a substrate-free ZrO2 film 8 cation layers thick, cut parallel to the (-101) plane of the monoclinic P21/c crystal (4 H2O adsorbed on each surface per 35 Å² cell) was studied in one-shot HSE06 on r2SCAN+rVV10 orbitals and geometries (remark: not checked against measurements; some molecules are loosely bound and turn easily; sensitive to the arrangement of H), where its change in ionisation energy from the bare film (from the bulk band edge, mean of both faces) equals -0.42 eV.